First-principles data

amorphous ternary oxide containing indium and zinc in a mole ratio of 2 to 1, O atom (bonded to 4 In; 2.73 Å from the defect) at interstitial H (charge +1; as a hydroxyl; nearest metals Zn at 2.3 Å, In at 2.6 Å, In at 2.6 Å, Zn at 2.6 Å and In at 2.9 Å) by HSE06 on r²SCAN geometries (remark: such values missed their lab check; a learned potential made the glass) → ¹⁷O quadrupole coupling constant (C_Q) 1.94 MHz
a-InGaZnO4, O atom (bonded to 2 In and 2 Zn; 2.92 Å from the defect) at an O vacancy holding two H (charge +2; as one H on metal and a hydroxyl; the missing O was bonded to 3 In and 1 Zn; nearest metals Zn at 1.7 Å, In at 2.2 Å, In at 2.3 Å, In at 2.5 Å and Zn at 3.0 Å) by HSE06 on r²SCAN geometries (remark: such values missed their lab check; a learned potential made the glass) → ¹⁷O quadrupole coupling constant (C_Q) -2.85 MHz
amorphous phase of In-Ga-Zn-O with 3:1:2 cation stoichiometry, O atom (bonded to 1 In and 2 Ga at 1.86 to 2.17 Å), defect-free, quenched sample 1 by LAK on r²SCAN geometries (remark: such values missed their lab check; a learned potential made the glass) → ¹⁷O quadrupole coupling constant (C_Q) 5.97 MHz
amorphous In-Ga-Zn oxide (In:Ga:Zn = 10:1:1), O atom (bonded to 2 In and 1 Ga; 3.61 Å from the defect) at an O vacancy holding one H (charge -1; as H on metal; the missing O was bonded to 3 In; nearest metals In at 2.1 Å, In at 2.2 Å, In at 2.4 Å, Ga at 2.9 Å and In at 3.5 Å) by LAK on r²SCAN geometries (remark: such values missed their lab check; a learned potential made the glass; it may ionize in a larger cell; metals trap two of the electrons, and in HSE06 such forms are almost never as stable as charge +1; includes a lasting rearrangement of the glass) → ¹⁷O quadrupole coupling constant (C_Q) 3.48 MHz
amorphous phase of In-Ga-Zn-O with 1:2:1 cation stoichiometry, O atom (bonded to 1 In, 1 Ga and 1 Zn at 1.84 to 2.07 Å), defect-free, quenched sample 2 by r²SCAN with semicore states (remark: such values missed their lab check; a learned potential made the glass) → ¹⁷O quadrupole coupling constant (C_Q) 4.79 MHz
amorphous In-Ga-Zn oxide (In:Ga:Zn = 2:3:1), O atom (bonded to 1 In and 2 Ga at 1.79 to 2.14 Å), defect-free, quenched sample 2 by HSE06 on r²SCAN geometries (remark: such values missed their lab check; a learned potential made the glass) → ¹⁷O quadrupole coupling constant (C_Q) 5.78 MHz
amorphous In-Ga-Zn oxide (In:Ga:Zn = 1:1:4), O atom (bonded to 2 Ga and 1 Zn; 3.03 Å from the defect) at an O vacancy (charge +2; the missing O was bonded to 2 Ga and 1 Zn; nearest metals Zn at 2.6 Å, Ga at 3.0 Å, Zn at 3.1 Å, Ga at 3.1 Å and In at 3.1 Å) by LAK on r²SCAN geometries (remark: such values missed their lab check; a learned potential made the glass; includes a lasting rearrangement of the glass) → ¹⁷O quadrupole coupling constant (C_Q) 4.97 MHz
amorphous ternary oxide containing gallium and zinc in a mole ratio of 2 to 1, O atom (bonded to 3 Ga; 2.66 Å from the defect) at an O vacancy holding two H (charge +2; as one H on metal and a hydroxyl; the missing O was bonded to 3 Ga; nearest metals Ga at 1.6 Å, Ga at 2.0 Å, Ga at 2.3 Å, Zn at 3.1 Å and Ga at 3.2 Å) by LAK on r²SCAN geometries (remark: such values missed their lab check; a learned potential made the glass) → ¹⁷O quadrupole coupling constant (C_Q) 5.61 MHz
amorphous ternary oxide containing indium and gallium in a mole ratio of 3 to 1, O atom (bonded to 2 In and 1 Ga; 3.86 Å from the defect) at an O vacancy holding two H (charge 0; as two H on metals; the missing O was bonded to 1 In and 2 Ga; nearest metals Ga at 1.8 Å, In at 2.2 Å, Ga at 2.5 Å, Ga at 2.9 Å and Ga at 3.5 Å) by r²SCAN (remark: such values missed their lab check; a learned potential made the glass) → ¹⁷O quadrupole coupling constant (C_Q) 4.83 MHz, electric-field-gradient (EFG) asymmetry η 0.54
amorphous ternary oxide containing indium and zinc in a mole ratio of 1 to 5, O atom (bonded to 1 In and 3 Zn at 1.90 to 2.12 Å), defect-free, quenched sample 2 by r²SCAN with semicore states (remark: such values missed their lab check; a learned potential made the glass; the sign means little, as η is near 1) → ¹⁷O quadrupole coupling constant (C_Q) 2.44 MHz
amorphous phase of In-Ga-Zn-O with 4:1:1 cation stoichiometry, O atom (bonded to 4 In; 2.67 Å from the defect) at an O vacancy (charge +2; the missing O was bonded to 3 In and 1 Ga; nearest metals Ga at 2.1 Å, In at 2.5 Å, In at 2.5 Å, In at 2.6 Å and Zn at 2.8 Å) by HSE06 on r²SCAN geometries (remark: such values missed their lab check; a learned potential made the glass) → ¹⁷O quadrupole coupling constant (C_Q) 2.31 MHz
amorphous phase of In-Ga-Zn-O with 1:3:2 cation stoichiometry, O atom (bonded to 1 Ga and 2 Zn; 3.58 Å from the defect) at interstitial H (charge -1; as a hydroxyl; nearest metals Ga at 2.5 Å, Zn at 2.5 Å, Ga at 2.6 Å, In at 3.0 Å and Zn at 3.4 Å) by r²SCAN (remark: such values missed their lab check; a learned potential made the glass; metals trap two of the electrons, and in HSE06 such forms are almost never as stable as charge +1) → ¹⁷O quadrupole coupling constant (C_Q) 5.24 MHz, electric-field-gradient (EFG) asymmetry η 0.82